According to PBEsol+DMFT, Ru2O3 (Cmcm) has a largest screened d-shell local moment in the paramagnetic phase of 0.264 μB, a largest instantaneous d-shell moment m_inst of 1.527 μB and a mass enhancement factor of 1.371.

According to PBEsol+DMFT, Ti2Ag3 (Cmcm, orthorhombic) has a largest screened d-shell local moment in the paramagnetic phase of 0.738 μB, a largest instantaneous d-shell moment m_inst of 1.811 μB and a mass enhancement factor of 1.766.

According to PBEsol+DMFT, dicobalt triselenide (P2_1/m, monoclinic) has a largest screened d-shell local moment in the paramagnetic phase of 0.165 μB, a largest instantaneous d-shell moment m_inst of 1.368 μB and a mass enhancement factor of 1.279.

According to PBEsol+DMFT, Ta2VO6 (P42/mnm) (remark: not the ground state) has a largest screened d-shell local moment in the paramagnetic phase of 2.895 μB and a largest instantaneous d-shell moment m_inst of 2.996 μB.